Calculated properties

| crystal | space group | case | functional | remark | result |
|---|---|---|---|---|---|
| CaSnSeS | Pmm2 | electrons in the conduction band | HSE06 with spin–orbit coupling | - | Seebeck coefficient at 600 K (doping 1e+18 per cm³) -29 μV/K; Seebeck coefficient at 600 K (doping 1e+19 per cm³) -177 μV/K; Seebeck coefficient at 600 K (doping 1e+20 per cm³) -98 μV/K |
| C₃H₈CaNO₇P | P2₁ | p-type carriers | r2SCAN with spin–orbit coupling | The holes are so heavy that they may hop rather than move in bands, which the calculation assumes | Seebeck coefficient at 600 K (doping 1e+18 per cm³) 788 μV/K; Seebeck coefficient at 600 K (doping 1e+19 per cm³) 589 μV/K; Seebeck coefficient at 600 K (doping 1e+20 per cm³) 390 μV/K; Seebeck coefficient at 600 K (doping 1e+21 per cm³) 188 μV/K |
| Cd(C₄H₃N₂Cl)₂(SCN)₂ | P-1 | electrons in the conduction band | HSE06 with spin–orbit coupling | - | Seebeck coefficient at 600 K (doping 1e+18 per cm³) -705 μV/K; Seebeck coefficient at 600 K (doping 1e+19 per cm³) -506 μV/K; Seebeck coefficient at 600 K (doping 1e+20 per cm³) -309 μV/K; Seebeck coefficient at 600 K (doping 1e+21 per cm³) -122 μV/K |
| ordered MgSe₀.₅S₀.₅ | P-4m2 | p-type carriers | r2SCAN with spin–orbit coupling | - | Seebeck coefficient at 600 K (doping 1e+18 per cm³) 772 μV/K; Seebeck coefficient at 600 K (doping 1e+19 per cm³) 574 μV/K; Seebeck coefficient at 600 K (doping 1e+20 per cm³) 379 μV/K; Seebeck coefficient at 600 K (doping 1e+21 per cm³) 198 μV/K |
| silver hexafluorophosphate | Fm-3m | p-type carriers | HSE06 with spin–orbit coupling | The holes are so heavy that they may hop rather than move in bands, which the calculation assumes | Seebeck coefficient at 600 K (doping 1e+18 per cm³) 863 μV/K; Seebeck coefficient at 600 K (doping 1e+19 per cm³) 664 μV/K; Seebeck coefficient at 600 K (doping 1e+20 per cm³) 466 μV/K; Seebeck coefficient at 600 K (doping 1e+21 per cm³) 266 μV/K |
| TaMnFeGe | F-43m | p-type carriers | r2SCAN with spin–orbit coupling | The undoped crystal's own electrons and holes change the coefficient by 10 μV/K or more up to 10¹⁸ per cm³ at 600 K and up to 10¹⁹ at 900 K, and the second set's often at heavier doping and lower temperature too. Those values hang on the gap, and on giving electrons and holes the same relaxation time. HSE06 gives these bands a gap of 1.21 eV | Seebeck coefficient at 600 K (doping 1e+18 per cm³) 405 μV/K; Seebeck coefficient at 600 K (doping 1e+19 per cm³) 412 μV/K; Seebeck coefficient at 600 K (doping 1e+20 per cm³) 234 μV/K; Seebeck coefficient at 600 K (doping 1e+21 per cm³) 101 μV/K |
| Ta₃AlC₂ | P6₃/mmc | electrons in the conduction band | HSE06 with spin–orbit coupling | - | Seebeck coefficient at 600 K (doping 1e+18 per cm³) -18 μV/K; Seebeck coefficient at 600 K (doping 1e+19 per cm³) -21 μV/K; Seebeck coefficient at 600 K (doping 1e+20 per cm³) -46 μV/K; Seebeck coefficient at 600 K (doping 1e+21 per cm³) -72 μV/K |
| RbBS₂ | R-3c | electrons in the conduction band | r2SCAN with spin–orbit coupling | - | Seebeck coefficient at 600 K (doping 1e+18 per cm³) -749 μV/K; Seebeck coefficient at 600 K (doping 1e+19 per cm³) -551 μV/K; Seebeck coefficient at 600 K (doping 1e+20 per cm³) -352 μV/K; Seebeck coefficient at 600 K (doping 1e+21 per cm³) -150 μV/K |
| Al₄TiO₈ | C2/m | electrons in the conduction band | r2SCAN with spin–orbit coupling | - | Seebeck coefficient at 600 K (doping 1e+18 per cm³) -738 μV/K; Seebeck coefficient at 600 K (doping 1e+19 per cm³) -539 μV/K; Seebeck coefficient at 600 K (doping 1e+20 per cm³) -340 μV/K; Seebeck coefficient at 600 K (doping 1e+21 per cm³) -132 μV/K |
| strontium pyrovanadate | C2/m | p-type carriers | r2SCAN with spin–orbit coupling | - | Seebeck coefficient at 600 K (doping 1e+18 per cm³) 772 μV/K; Seebeck coefficient at 600 K (doping 1e+19 per cm³) 574 μV/K; Seebeck coefficient at 600 K (doping 1e+20 per cm³) 377 μV/K; Seebeck coefficient at 600 K (doping 1e+21 per cm³) 190 μV/K |
| C₈H₈BF₂LiN₂O₄ | P2₁/m | electrons in the conduction band | HSE06 with spin–orbit coupling | The electrons are so heavy that they may hop rather than move in bands, which the calculation assumes | Seebeck coefficient at 600 K (doping 1e+18 per cm³) -765 μV/K; Seebeck coefficient at 600 K (doping 1e+19 per cm³) -567 μV/K; Seebeck coefficient at 600 K (doping 1e+20 per cm³) -368 μV/K; Seebeck coefficient at 600 K (doping 1e+21 per cm³) -159 μV/K |
| Ba₂GaSnP | P2₁/m | electrons in the conduction band | r2SCAN with spin–orbit coupling | The undoped crystal's own electrons and holes change the coefficient by 10 μV/K or more up to 10¹⁹ per cm³ at 300 K, up to 10²⁰ at 600 K and up to 10²⁰ at 900 K, and the second set's often at heavier doping and lower temperature too. Those values, of which some even have their sign reversed, hang on the gap, and on giving electrons and holes the same relaxation time. r2SCAN usually makes a gap too narrow. HSE06 gives these bands a gap of 0.25 eV | Seebeck coefficient at 600 K (doping 1e+18 per cm³) 33 μV/K; Seebeck coefficient at 600 K (doping 1e+19 per cm³) 12 μV/K; Seebeck coefficient at 600 K (doping 1e+20 per cm³) -133 μV/K; Seebeck coefficient at 600 K (doping 1e+21 per cm³) -68 μV/K |
| strontium selenite | Pnma | electrons in the conduction band | HSE06 with spin–orbit coupling | - | Seebeck coefficient at 600 K (doping 1e+18 per cm³) -762 μV/K; Seebeck coefficient at 600 K (doping 1e+19 per cm³) -564 μV/K; Seebeck coefficient at 600 K (doping 1e+20 per cm³) -365 μV/K; Seebeck coefficient at 600 K (doping 1e+21 per cm³) -164 μV/K |
| Sm₂(CN₂)₃ | C2/m | electrons in the conduction band | r2SCAN with spin–orbit coupling | - | Seebeck coefficient at 600 K (doping 1e+18 per cm³) -660 μV/K; Seebeck coefficient at 600 K (doping 1e+19 per cm³) -461 μV/K; Seebeck coefficient at 600 K (doping 1e+20 per cm³) -264 μV/K; Seebeck coefficient at 600 K (doping 1e+21 per cm³) -75 μV/K |
| palladium phosphide sulfide | Pbcn | electrons in the conduction band | HSE06 with spin–orbit coupling | - | Seebeck coefficient at 600 K (doping 1e+18 per cm³) -681 μV/K; Seebeck coefficient at 600 K (doping 1e+19 per cm³) -483 μV/K; Seebeck coefficient at 600 K (doping 1e+20 per cm³) -286 μV/K; Seebeck coefficient at 600 K (doping 1e+21 per cm³) -102 μV/K |
| CaAgP | P-62m | electrons | r2SCAN with spin–orbit coupling | The undoped crystal's own electrons and holes change the coefficient by 10 μV/K or more up to 10¹⁸ per cm³ at 300 K, up to 10¹⁹ at 600 K and up to 10¹⁹ at 900 K, and the second set's often at heavier doping and lower temperature too. Those values, of which some even have their sign reversed, hang on the gap, and on giving electrons and holes the same relaxation time. r2SCAN usually makes a gap too narrow. HSE06 gives these bands a gap of 0.18 eV | Seebeck coefficient at 600 K (doping 1e+18 per cm³) 3 μV/K; Seebeck coefficient at 600 K (doping 1e+19 per cm³) -68 μV/K; Seebeck coefficient at 600 K (doping 1e+20 per cm³) -51 μV/K |